Simulation summary

- AlOs in Pm-3m, Ti_Al, chemical potentials bounded by the elemental phases or spontaneous vacancy formation, competing compounds not considered: PBEsol on r2SCAN geometries (remark: not checked against measurements) Ti impurity formation energy in the Os-rich limit, referenced to bulk Ti -1.61 eV, Ti impurity formation energy in the Al-rich limit, referenced to bulk Ti -0.90 eV
- reaction Ru(cymene)(tmm)* → Ru(tmm)* + cymene* on Ru(0001) precovered with 10.1 H per nm², 1.59 nm² cell, cymene: p-cymene, tmm: trimethylenemethane: RPBE//rev-vdW-DF2 (remark: the search may have missed a lower arrangement of the layer; DFT didn't follow the whole path; the clean surface's value is doubtful) coverage-induced shift of the transition-state energy from its clean-surface value, both relative to the gas phase 0.69 eV